Calculated properties

Cs3Ge2I7 (space group I4/mmm, #139) by r²SCAN+rVV10 -> EFG tensor eigenvalue Vzz for Ge 0.22 ×10²¹ V/m², EFG asymmetry (Ge) 0.00, Ge quadrupolar coupling magnitude 1.06 MHz, highest NQR transition frequency for Ge 0.177 MHz
Zr2Se (space group P4/nmm, #129) by r²SCAN -> EFG tensor eigenvalue Vzz for Se 0.49 ×10²¹ V/m², EFG asymmetry (Se) 0.00
La2HTe2F (space group P-6m2, #187) by r²SCAN -> EFG tensor eigenvalue Vzz for H -0.30 ×10²¹ V/m², EFG asymmetry (H) 0.00, H quadrupolar coupling magnitude 0.021 MHz, highest NQR transition frequency for H 0.015 MHz, EFG tensor eigenvalue Vzz for Te 7.97 ×10²¹ V/m², EFG asymmetry (Te) 0.00
Zr6P2S (space group C2/m) by r²SCAN -> EFG tensor eigenvalue Vzz for P -1.82 ×10²¹ V/m², EFG asymmetry (P) 0.28, EFG tensor eigenvalue Vzz for S -1.89 ×10²¹ V/m², EFG asymmetry (S) 0.60, S quadrupolar coupling magnitude 3.17 MHz, highest NQR transition frequency for S 1.68 MHz